| compound | symmetry | case | method | result |
|---|---|---|---|---|
| Se4 Sn1 Ti1 | P2/m, no. 10 | two-dimensional crystal, layer count 4 | DFT-LDA | cleavage energy 0.28 J/m2 |
| In1 Ni1 Th1 | P31m, no. 157 | Al-for-In substitution, 1 in every 9 substituted | r²SCAN | substitution energy -0.21 eV |